Simulation summary

ωB97X-D3(BJ) run on bimolecular gas-phase exchange HfI₄ + GeH₄ → HfHI₃ + GeH₃I finished: d(Hf–H) of the new bond in the first product = 1.82 Å, Hf-H Mayer BO (bond formed, product 1) = 0.99, partial atomic charge (Hirshfeld) on Hf in product 1 = 0.46 e, length of the new germanium–iodine bond in the second reaction product = 2.49 Å, Ge-I Mayer BO (bond formed, product 2) = 1.04, Hirshfeld partial charge q(Ge) in the second product = 0.27 e
ωB97X-D3(BJ) run on gas-phase reaction HfHI₃ + H₂ → HfH₂I₂ + HI finished: d(Hf–H) of the new bond in the first product = 1.83 Å, Hf-H Mayer BO (bond formed, product 1) = 0.98, partial atomic charge (Hirshfeld) on Hf in product 1 = 0.55 e, length of the new hydrogen–iodine bond in the second reaction product = 1.61 Å, H-I Mayer BO (bond formed, product 2) = 0.99